DFT results

## gas-phase reaction MoO2Cl2 + PH3 → MoO2(PH2)Cl + HCl
ωB97X-D3(BJ) results
Mo-Cl distance (reacting bond in the first reactant): 2.24 Å
Mo-Cl Mayer bond order (reacting bond in the first reactant): 1.00
Hirshfeld charge on the Mo in the first reactant: 0.89 e
H-P distance (reacting bond in the second reactant): 1.42 Å
H-P Mayer bond order (reacting bond in the second reactant): 0.98